D022 Al3Ta in I4/mmm, (101) top surface, current in that plane and perpendicular to [010], single crystal with fully diffuse surfaces, D022 structure
functional: r2SCAN + a Boltzmann size-effect model
remark: not checked against measurements; its bulk resistivity comes from a calculation that missed its lab check
square-wire resistivity at 295 K (5 nm wide): 126 μΩ cm
square-wire resistivity at 295 K (10 nm wide): 79.3 μΩ cm
square-wire resistivity at 295 K (20 nm wide): 53.8 μΩ cm